Calculated properties

MgYSc₄ in P4/mmm by DFT-HSE06 -> calculated band gap 0.00 eV
Cd2Ge2P3As in C2 by PET-MAD-S 1.6 (machine-learned potential) -> bulk modulus 68 GPa
Cu₅Sb in C2/m by r2SCAN+SOC -> density of states within about 0.2 eV of the Fermi level 0.245 states/eV per atom
LaPd₃S₄ in Pm3̄n, Te_S defect, 1 in 16 by optB88-vdW -> calculated gap between filled and empty levels 0.000 eV
Ti3AlN in Cmcm by DFT-HSE06 -> elastic Debye temperature 707.8 K
MnCo in Pmma by DFT-PBEsol -> density of states within about 0.4 eV of the Fermi level 1.129 states/eV per atom
Ca2BiTaO6 in R-3, Sn substituting for Bi, 1 in 4 by AM05 (remark: doubtful) -> net spin moment of the cell 0.406 μB, largest spin moment on one atom 0.135 μB
Au₄Li₂Pd in Immm by DFT-HSE06 -> calculated band gap 0.00 eV